Calculated properties

r²SCAN+U+rVV10 gives triclinic MgV$_{6}$O$_{5}$F$_{19}$ (P1) a largest local spin moment inside an integration sphere of 0.82 μ_B.